W3Mo3Pt2 (P-4m2), -1.2% biaxial strain in the (001) plane by DFT-PBEsol -> density of states within about 0.2 eV of the Fermi energy 0.796 states/eV per atom, E_strained − E_unstrained 4.588 meV atom⁻¹, ⟨σ∥⟩ (tension positive) -3.844 GPa
C8H26Al2N4 (P-1, #2), at 6 GPa by r2SCAN+D3(BJ) -> V/N 6.4 Å3/atom
ordered RhAl0.625Ga0.375 (P1, #1), P1 order with 58% unlike pairs by vdW-DF3-opt1 (remark: doubtful: it includes the strain energy of another functional's geometry) -> enthalpy of formation -0.79 eV per atom
RbCrSe2O8 (P-3, #147), on the lattice of RbCrS2O8 by TASK -> largest single-site spin moment (m_max) 3.021 Bohr magnetons
Mg2Pb5S5Se2 (Cm, #8), -2% uniaxial strain along [010] by DFT-PBEsol -> E_strained − E_unstrained 2.072 meV atom⁻¹, σ_uniaxial (tensile > 0) -1.333 GPa
Sc3SiS2 (Immm, #71), -1% biaxial strain in the (001) plane by DFT-HSE06 -> density of states within about 0.2 eV of the Fermi energy 0.234 states/eV per atom, E_strained − E_unstrained 2.480 meV atom⁻¹, ⟨σ∥⟩ (tension positive) -2.132 GPa
orthorhombic BeSiN2, -2.4% uniaxial strain along [010], other dimensions held by DFT-PBEsol -> static k value 8.5
Hf2GeSiO8 (I-4) by SevenNet-0 (machine-learned potential) -> enthalpy of formation -2.89 eV per atom